r2SCAN+rVV10 predicts that a neutral molybdenum antisite on the nitrogen site in Mo3ZrC2N2 (C2/m) (vs. pure elements, 32 atoms/cell) (remark: doubtful: it includes the strain energy of another functional's geometry) has a defect formation energy of 8.00 eV.

rMS-RPBEl gives a neutral niobium antisite on the ruthenium site in Ru2MoNb3 (P4/mmm) (vs. pure elements, 24 atoms/cell) a defect formation energy of -0.21 eV.